Calculated properties

Calculations on a Ga atom (bonded to 4 O at 1.82 to 1.88 Å) (the highest in coupling of 4 such) in amorphous gallium-zinc oxide (2:1 Ga:Zn) (defect-free, quenched sample 3) with r2SCAN with semicore states (remark: such values missed their lab check; a learned potential made the glass) yield a quadrupole coupling C_Q of ⁷¹Ga of 20.2 MHz.

Calculations on a Ga atom (neighbours O at 1.83, 1.88 and 1.91 Å; H at 1.52 Å; nearest metal Ga at 3.09 Å; 1.52 Å from the defect) at interstitial H (charge -1; as H on metal; nearest metals Ga at 1.5 Å, Ga at 2.8 Å, Ga at 3.0 Å, Ga at 3.3 Å and In at 3.4 Å) in amorphous In-Ga oxide (In:Ga = 1:2) with LAK on r2SCAN geometries (remark: such values missed their lab check; a learned potential made the glass; usually not the lowest form at this charge) yield a quadrupole coupling C_Q of ⁷¹Ga of -35.2 MHz and a field-gradient asymmetry η of 0.55.

Calculations on a Ga atom (bonded to 4 O; 2.68 Å from the defect) at an O vacancy (charge +2; the missing O was bonded to 3 Ga; nearest metals Ga at 2.0 Å, Ga at 2.1 Å, Ga at 2.7 Å, Ga at 2.7 Å and Zn at 3.2 Å) in amorphous gallium-zinc oxide (5:1 Ga:Zn) with HSE06 on r2SCAN geometries (remark: such values missed their lab check; a learned potential made the glass) yield a quadrupole coupling C_Q of ⁷¹Ga of 13.7 MHz.

With LAK on r2SCAN geometries, we obtain for a Ga atom (bonded to 4 O; 3.39 Å from the defect) at an O vacancy (charge 0; the missing O was bonded to 2 Ga and 1 Zn; nearest metals Ga at 0.9 Å, Ga at 2.0 Å, Zn at 2.2 Å, Zn at 2.9 Å and Ga at 3.2 Å) in amorphous multicomponent oxide with In, Ga and Zn cations in a mole ratio of 2:3:1 (remark: such values missed their lab check; a learned potential made the glass; includes a lasting rearrangement of the glass) a quadrupole coupling C_Q of ⁷¹Ga of 10.3 MHz.

With r2SCAN meta-GGA, we obtain for a Ga atom (bonded to 4 O; 3.30 Å from the defect) at an O vacancy (charge +2; the missing O was bonded to 1 In, 1 Ga and 1 Zn; nearest metals In at 2.1 Å, Ga at 2.1 Å, Zn at 2.4 Å, In at 3.2 Å and Ga at 3.3 Å) in amorphous multicomponent oxide with In, Ga and Zn cations in a mole ratio of 3:1:1 (remark: such values missed their lab check; a learned potential made the glass) a quadrupole coupling C_Q of ⁷¹Ga of 14.7 MHz and a field-gradient asymmetry η of 0.73.

Calculations on a Ga atom (neighbours O at 1.88, 1.94, 1.96 and 2.11 Å; H at 1.59 Å; nearest metal Ga at 2.88 Å; 1.59 Å from the defect) at an O vacancy holding one H (charge -1; as H on metal; the missing O was bonded to 3 Ga; nearest metals Ga at 1.5 Å, Ga at 1.7 Å, Ga at 2.0 Å, Ga at 3.1 Å and Ga at 3.3 Å) in amorphous Ga2O3 with r2SCAN meta-GGA (remark: such values missed their lab check; a learned potential made the glass; metals trap two of the electrons) yield a quadrupole coupling C_Q of ⁷¹Ga of -21.3 MHz and a field-gradient asymmetry η of 0.29.

With HSE06 on r2SCAN geometries, we obtain for a Ga atom (bonded to 4 O; to 5 O without the defect; 4.00 Å from the defect) at an O vacancy (charge 0; the missing O was bonded to 2 In and 1 Ga; nearest metals In at 1.7 Å, In at 1.9 Å, Ga at 2.0 Å, In at 3.6 Å and In at 3.8 Å) in amorphous indium-gallium oxide (2:1 In:Ga) (remark: such values missed their lab check; a learned potential made the glass) a quadrupole coupling C_Q of ⁷¹Ga of 23.0 MHz.

With r2SCAN meta-GGA, we obtain for a Ga atom (with a share of the trapped electrons; neighbours O at 1.91, 1.92 and 1.94 Å; nearest metal In at 2.69 Å; 1.72 Å from the defect) at an O vacancy holding one H (charge -1; as H on metal; the missing O was bonded to 3 In and 1 Ga; nearest metals In at 1.6 Å, Ga at 1.7 Å, In at 2.4 Å, In at 2.4 Å and Ga at 3.6 Å) in amorphous indium-gallium oxide (1:1 In:Ga) (remark: such values missed their lab check; a learned potential made the glass; metals trap two of the electrons, and in HSE06 such forms are almost never as stable as charge +1) a quadrupole coupling C_Q of ⁷¹Ga of -15.5 MHz and a field-gradient asymmetry η of 0.77.

With HSE06 on r2SCAN geometries, we obtain for a Ga atom (bonded to 5 O; to 6 O without the defect; 2.21 Å from the defect) at an O vacancy holding two H (charge +2; as one H on metal and a hydroxyl; the missing O was bonded to 3 In and 1 Ga; nearest metals In at 2.1 Å, Ga at 2.2 Å, In at 2.2 Å, In at 2.5 Å and In at 3.4 Å) in amorphous indium-gallium oxide (3:1 In:Ga) (remark: such values missed their lab check; a learned potential made the glass) a quadrupole coupling C_Q of ⁷¹Ga of -15.5 MHz.

With LAK on r2SCAN geometries, we obtain for a Ga atom (bonded to 5 O at 1.86 to 2.02 Å) in amorphous multicomponent oxide with In, Ga and Zn cations in a mole ratio of 3:2:1 (defect-free, quenched sample 7) (remark: such values missed their lab check; a learned potential made the glass) a quadrupole coupling C_Q of ⁷¹Ga of 14.6 MHz.

Calculations on a Ga atom (bonded to 4 O at 1.83 to 1.87 Å) in amorphous multicomponent oxide with In, Ga and Zn cations in a mole ratio of 5:1:6 (defect-free, quenched sample 5) with LAK on r2SCAN geometries (remark: such values missed their lab check; a learned potential made the glass) yield a quadrupole coupling C_Q of ⁷¹Ga of 6.0 MHz.

With LAK on r2SCAN geometries, we obtain for a Ga atom (neighbours O at 1.85, 1.86 and 1.93 Å; H at 1.57 Å; nearest metal Zn at 3.02 Å; 1.57 Å from the defect) at an O vacancy holding two H (charge 0; as two H on metals; the missing O was bonded to 1 Ga and 3 Zn; nearest metals Ga at 1.7 Å, Zn at 2.2 Å, Zn at 2.4 Å, Zn at 2.5 Å and Zn at 3.3 Å) in amorphous Ga-Zn oxide (Ga:Zn = 1:2) (remark: such values missed their lab check; a learned potential made the glass; includes a lasting rearrangement of the glass) a quadrupole coupling C_Q of ⁷¹Ga of 19.7 MHz and a field-gradient asymmetry η of 0.83.